First-principles data

r2SCAN meta-GGA run on trigonal Cd₂SnS₂Se (P3m1, #156), chlorine substitutional on selenium (Cl(Se)), substitution level 1/4 finished: lattice constant a = 3.993 Å, unit cell dimension c = 9.878 Å, mean distance between the dopant and its 6 nearest neighbours = 2.977 Å, volume change per atom = 0.603 %
r2SCAN meta-GGA run on PdSe2 (Pa-3), Li substituting for Pd, 1 in 8 finished: lattice constant a = 6.250 Å, mean distance between the dopant and its 6 nearest neighbours = 2.707 Å, volume change per atom = 0.612 %